Simulation summary

| formula | functional | remark | result |
|---|---|---|---|
| the reaction CH3C(CH)CH2* + O* → CH3C(CH)CH* + OH* on Mo(321) | harmonic transition-state theory on r2SCAN+rVV10//rev-vdW-DF2 | the same calculation in rev-vdW-DF2 missed its lab check on barriers | log10(kf/s⁻¹) at 200 °C, per site at unit coverages 2.5; log10(kf/s⁻¹) at 300 °C, per site at unit coverages 4.3; log10(kf/s⁻¹) at 400 °C, per site at unit coverages 5.6; log10 of the reverse reaction rate per site in s⁻¹ at unit coverages and 300 °C 4.4 |
| Al(CH3)Cl* → AlCl* + CH3* on Al/Ni-terminated NiAl(110) | harmonic transition-state theory on r2SCAN+rVV10//rev-vdW-DF2 | the same calculation in rev-vdW-DF2 missed its lab check on barriers | log10(k1/s⁻¹), forward step, T = 200 °C 4.4; log10(k1/s⁻¹), forward step, T = 300 °C 5.7; log10(k1/s⁻¹), forward step, T = 400 °C 6.7; log10 of the reverse reaction rate per site in s⁻¹ at unit coverages and 300 °C 10.2 |
| reaction CH2C(CH)CH2O* + O* → CH2C(C)CH2O* + OH* on the Ru(10-15) surface | harmonic transition-state theory on RPBE//rev-vdW-DF2 | - | log10(kf/s⁻¹) at 200 °C, per site at unit coverages 0.4; log10(kf/s⁻¹) at 300 °C, per site at unit coverages 2.6; log10(kf/s⁻¹) at 400 °C, per site at unit coverages 4.2; log10 of the reverse reaction rate per site in s⁻¹ at unit coverages and 300 °C -2.3 |
| elementary step C2H2* → CHC* + H* on the Al-terminated (110) surface of γ-TiAl | harmonic transition-state theory on RPBE//rev-vdW-DF2 | - | log10(k1/s⁻¹), forward step, T = 200 °C 8.4; log10(k1/s⁻¹), forward step, T = 300 °C 9.2; log10(k1/s⁻¹), forward step, T = 400 °C 9.8; log10 of the reverse reaction rate per site in s⁻¹ at unit coverages and 300 °C 6.3; log10 of the reactive sticking coefficient at 300 °C 0.0 |
| decomposition of Al(CH3)* to Al* + CH3* over Co(0001) | harmonic transition-state theory on optB88-vdW//rev-vdW-DF2 | the same calculation in rev-vdW-DF2 missed its lab check on barriers | log10(k1/s⁻¹), forward step, T = 200 °C -1.3; log10(k1/s⁻¹), forward step, T = 300 °C 0.9; log10(k1/s⁻¹), forward step, T = 400 °C 2.5; log10 of the reverse reaction rate per site in s⁻¹ at unit coverages and 300 °C 7.4 |
| CH2CH* → CH2* + CH* on Si-terminated NiSi2(111) | harmonic transition-state theory on optB88-vdW//rev-vdW-DF2 | the same calculation in rev-vdW-DF2 missed its lab check on barriers | log10(k1/s⁻¹), forward step, T = 200 °C -8.1; log10(k1/s⁻¹), forward step, T = 300 °C -4.6; log10(k1/s⁻¹), forward step, T = 400 °C -2.1; log10 of the reverse reaction rate per site in s⁻¹ at unit coverages and 300 °C 4.6 |
| loss of one H atom from adsorbed CH3C(N)NCH(CH2)CH2 to the Al/Co-terminated CoAl(110) surface, leaving CH3C(N)NCH(CH)CH2* and H* | harmonic transition-state theory on rev-vdW-DF2 | this method missed its lab check on barriers | log10(k1/s⁻¹), forward step, T = 200 °C 9.3; log10(k1/s⁻¹), forward step, T = 300 °C 10.0; log10(k1/s⁻¹), forward step, T = 400 °C 10.5; log10 of the reverse reaction rate per site in s⁻¹ at unit coverages and 300 °C 7.6 |
| cyclo[C(CH3)(SiH)CHCHCHCH]* → cyclo[C(CH3)(Si)CHCHCHCH]* + H* on Si-terminated PtSi(011) (b < a < c) | harmonic transition-state theory on optB88-vdW//rev-vdW-DF2 | the same calculation in rev-vdW-DF2 missed its lab check on barriers | log10(k1/s⁻¹), forward step, T = 200 °C 8.5; log10(k1/s⁻¹), forward step, T = 300 °C 9.4; log10(k1/s⁻¹), forward step, T = 400 °C 10.0; log10 of the reverse reaction rate per site in s⁻¹ at unit coverages and 300 °C 7.0 |
| RhH(PF3)* → RhH* + PF3* on Al/Rh-terminated RhAl(110) | harmonic transition-state theory on rev-vdW-DF2 | this method missed its lab check on barriers; the barrier may be too low, as DFT didn't follow the whole path; an earlier saddle may be higher | log10(k1/s⁻¹), forward step, T = 200 °C 2.6; log10(k1/s⁻¹), forward step, T = 300 °C 4.4; log10(k1/s⁻¹), forward step, T = 400 °C 5.6; log10 of the reverse reaction rate per site in s⁻¹ at unit coverages and 300 °C 6.7 |
| H scission step BHOC(CH3)(CHC(CH3)(O))* → BOC(CH3)(CHC(CH3)(O))* + H* on the (211) facet of Rh | harmonic transition-state theory on optB88-vdW//rev-vdW-DF2 | the same calculation in rev-vdW-DF2 missed its lab check on barriers; a bond is so stretched that an adsorbate may be little more than its pieces | log10(k1/s⁻¹), forward step, T = 200 °C 12.8; log10(k1/s⁻¹), forward step, T = 300 °C 12.8; log10(k1/s⁻¹), forward step, T = 400 °C 12.8 |
| SiClCH3* → CH3* + SiCl* on Si-terminated NbSi2(10-12) | harmonic transition-state theory on rev-vdW-DF2 | this method missed its lab check on barriers; the surface itself rearranges | log10(k1/s⁻¹), forward step, T = 200 °C 3.5; log10(k1/s⁻¹), forward step, T = 300 °C 5.0; log10(k1/s⁻¹), forward step, T = 400 °C 6.1; log10 of the reverse reaction rate per site in s⁻¹ at unit coverages and 300 °C 0.7 |
| reaction Al(EtCp)* → Al* + (EtCp)* on Al/Ir-terminated IrAl(110) | harmonic transition-state theory on r2SCAN+rVV10//rev-vdW-DF2 | the same calculation in rev-vdW-DF2 missed its lab check on barriers; the saddle has no imaginary mode on a rigid slab | log10(k1/s⁻¹), forward step, T = 200 °C -1.4; log10(k1/s⁻¹), forward step, T = 300 °C 1.0; log10(k1/s⁻¹), forward step, T = 400 °C 2.6; log10 of the reverse reaction rate per site in s⁻¹ at unit coverages and 300 °C 6.3; log10 of the reactive sticking coefficient at 300 °C 0.0 |
| splitting of an adsorbed CO species into atomic C and atomic O, both adsorbed on W(110) | harmonic transition-state theory on rev-vdW-DF2 | this method missed its lab check on barriers | log10(k1/s⁻¹), forward step, T = 200 °C 6.1; log10(k1/s⁻¹), forward step, T = 300 °C 7.2; log10(k1/s⁻¹), forward step, T = 400 °C 8.0; log10 of the reverse reaction rate per site in s⁻¹ at unit coverages and 300 °C -8.4; log10 of the reactive sticking coefficient at 300 °C 0.0 |
| the reaction Al(CH3)2ClI* → Al(CH3)2I* + Cl* on Al/Sc-terminated Al3Sc(111) | harmonic transition-state theory on r2SCAN+rVV10//rev-vdW-DF2 | the same calculation in rev-vdW-DF2 missed its lab check on barriers | log10(k1/s⁻¹), forward step, T = 200 °C 8.6; log10(k1/s⁻¹), forward step, T = 300 °C 9.2; log10(k1/s⁻¹), forward step, T = 400 °C 9.7; log10 of the reverse reaction rate per site in s⁻¹ at unit coverages and 300 °C 7.5 |
| bond scission of adsorbed Mo(CO)2 that gives Mo(CO)* and CO* on Si-terminated MoSi2(112) with the tetragonal crystal structure | harmonic transition-state theory on optB88-vdW//rev-vdW-DF2 | the same calculation in rev-vdW-DF2 missed its lab check on barriers | log10(k1/s⁻¹), forward step, T = 200 °C -3.9; log10(k1/s⁻¹), forward step, T = 300 °C -1.0; log10(k1/s⁻¹), forward step, T = 400 °C 1.1; log10 of the reverse reaction rate per site in s⁻¹ at unit coverages and 300 °C 9.6 |
| cleavage of fluorine from surface-bound CF3C(O)CC(CF)O, with CC(O)CC(CF3)O and F both staying adsorbed, on θ-CuAl2(001) terminated by aluminum | harmonic transition-state theory on r2SCAN+rVV10//rev-vdW-DF2 | the same calculation in rev-vdW-DF2 missed its lab check on barriers; the surface itself rearranges | log10(k1/s⁻¹), forward step, T = 200 °C 9.1; log10(k1/s⁻¹), forward step, T = 300 °C 9.8; log10(k1/s⁻¹), forward step, T = 400 °C 10.3; log10 of the reverse reaction rate per site in s⁻¹ at unit coverages and 300 °C -6.0 |